Computed values

An atomically thin sheet of monoclinic BiSb3Se3Te3 (Pm, #6) (1L) was studied in PBE+D3(BJ), where its mean nearest-neighbor separation equals 2.910 angstrom, its distance between the outermost atomic planes equals 7.193 angstrom, its a equals 4.146 angstrom and its lattice parameter b equals 7.183 angstrom. Within DFT-LDA, tetragonal RuIr (P4/mmm, #123) is found to have a Drude ħω_p (rms average over x, y and z) of 10.23 eV, a ħω_p,ab of 10.29 eV, an intraband plasma frequency ωp (E ∥ c) of 10.11 eV, a direction-averaged ρλ of 3.833 10⁻¹⁶ Ω m², a product of resistivity and electron mean free path in the ab plane of 3.766 10⁻¹⁶ Ω m² and a (ρλ)_c of 3.975 10⁻¹⁶ Ω m².